First-principles data

r2SCAN+rVV10 gives rhombohedral NaICl2 (R-3m) an E(VB) − E(VB−1) of 0.00 eV.
r2SCAN gives monoclinic Au2Cu5Pd2 (C2/m) an imaginary part of the interband dielectric function at 0.5 eV of 38, an imaginary part of the interband dielectric function at 0.75 eV of 18, an imaginary part of the interband dielectric function at 1 eV of 23, an imaginary part of the interband dielectric function at 1.25 eV of 21, an imaginary part of the interband dielectric function at 1.5 eV of 17 and an imaginary part of the interband dielectric function at 2 eV of 14.
r2SCAN predicts that orthorhombic Cu2ScY3 (Pmc2_1) has a mean Bader effective charge QB of Y of 1.13 e, a mean Bader effective charge QB of Sc of 1.16 e and a mean Bader effective charge QB of Cu of -2.27 e.
r2SCAN+rVV10 gives orthorhombic Cs3Br2Cl (Immm) an electric field gradient Vzz at Br of 0.44 ×10²¹ V/m², an EFG asymmetry parameter η at the Br site of 0.85, a magnitude of the Br quadrupole coupling constant of 3.25 MHz, a highest nuclear quadrupole resonance frequency of bromine of 1.81 MHz, an electric field gradient Vzz at Cl of 0.44 ×10²¹ V/m² and an EFG asymmetry parameter η at the Cl site of 0.74.
r2SCAN+rVV10 predicts that triclinic C14H18CuN4O14 (P-1) has an electric field gradient Vzz at Cu of -16.3 ×10²¹ V/m², an EFG asymmetry parameter η at the Cu site of 0.35, a magnitude of the Cu quadrupole coupling constant of 86.6 MHz and a highest nuclear quadrupole resonance frequency of copper of 44.2 MHz.
r2SCAN gives TiAl3-type Ni3Ta an imaginary part of the interband dielectric function at 0.5 eV of 1.4, an imaginary part of the interband dielectric function at 0.75 eV of 14, an imaginary part of the interband dielectric function at 1 eV of 21, an imaginary part of the interband dielectric function at 1.25 eV of 22, an imaginary part of the interband dielectric function at 1.5 eV of 26 and an imaginary part of the interband dielectric function at 2 eV of 28.
r2SCAN gives hexagonal CrBaS3 (P6_3/mmc) an average atomic basin volume of barium from Bader analysis of 25.9 Å^3, an average atomic basin volume of chromium from Bader analysis of 8.9 Å^3 and an average atomic basin volume of sulfur from Bader analysis of 25.3 Å^3.
r2SCAN gives Sr7Re4O19 (C2/m) a hole effective mass along b of 1.8 m0, a hole effective mass at 16 degrees from the crystallographic a direction of 5.8 m0 and a valence-band hole effective mass at an angle of 16° to the reciprocal axis c* of 9.0 m0.
r2SCAN predicts that hexagonal Rh6MgSiP3 (P-6m2) has a mean Bader effective charge QB of Mg of 1.66 e, a mean Bader effective charge QB of Rh of -0.30 e, a mean Bader effective charge QB of Si of 0.81 e and a mean Bader effective charge QB of P of -0.22 e.
r2SCAN predicts that tetragonal Zn2PuLaSb2O2 (P4mm) has a formation energy of -1.80 eV/atom.
r2SCAN+rVV10 predicts that CH3LiO3 (Pna21) has a bulk modulus K of 24 GPa.
r2SCAN+SOC predicts that trigonal BiPbKCl6 (P-31c) has a r2SCAN-calculated gap including spin-orbit effects of 2.90 eV.
GW (G0W0 from HSE06) gives orthorhombic SnTe (Pnma) a calculated Eg^dir of 1.06 eV, a spectral weight of the quasiparticle peak at the VBM of 0.78, a quasiparticle renormalization factor Z at the CBM of 0.79, a calculated Eg^SOC of 0.56 eV and a calculated spin-orbit-corrected direct band-gap energy of 0.95 eV. Measurements on SnTe (Fm-3m) find a band gap of 0.3 eV (0 K). Measurements on SnTe (rock salt) find a band gap of 0.18 eV (300 K, direct).
r2SCAN predicts that orthorhombic In3Hf2Sc3 (Immm) has a ρ × λ (worst axis) of 77.2 ×10⁻¹⁶ Ω m².
r2SCAN+U gives tetragonal PuRb4O5 (I4) an atomic volume of 20.9 Å^3/atom.
r2SCAN gives Y2CuAgSn2 (Pm) a N(EF) including spin-orbit coupling of 0.13 per eV per atom.